PBE predicts that a (100) film of ZrGa3 (about 10 Å thick, with Cd for the outermost Ga) has a DOS within ~0.2 eV of E_F of 0.647 states/eV per atom.
PBEsol predicts that the CoPtSi2(100) surface (Pmn21, No. 31) (film thickness 5.1 Å) has a DOS within ~0.2 eV of E_F of 0.507 states/eV per atom.